First-principles data

According to HSE, a Ga dangling bond (backed by three N) with added OH near the interface of Si3N4 on the polar faces of Al0.25Ga0.75N (0.6 Å into the Al0.25Ga0.75N from interface 1, the metal face, (0001), of Al0.25Ga0.75N against Si3N4) (remark: one site in one model; the site was built around H, so may be tight; a lower structure may be missing; the passivant also bonds to other atoms; its depth differs with its charge; not checked against measurements) has a binding energy (positive if bound) relative to a free OH radical (charge 0 before and after) of 5.37 eV and a binding energy (positive if bound) relative to a free OH radical (Fermi level at mid-gap of Al0.25Ga0.75N) of 4.34 eV.
At the HSE level, a Si dangling bond (backed by three O) with added OH near the interface of SiO2 on Si0.75Ge0.25(001) strained to Si (3.6 Å into the amorphous SiO2 from interface 2) (remark: one site in one model; the site was built around H, so may be tight; a lower structure may be missing; not checked against measurements) shows a binding energy (positive if bound) relative to a free OH radical (charge 0 before and after) of 5.86 eV, a binding energy (positive if bound) relative to a free OH radical (Fermi level at the VBM of Si0.75Ge0.25) of 5.86 eV, a binding energy (positive if bound) relative to a free OH radical (Fermi level at mid-gap of Si0.75Ge0.25) of 5.86 eV and a binding energy (positive if bound) relative to a free OH radical (Fermi level at the CBM of Si0.75Ge0.25) of 5.86 eV.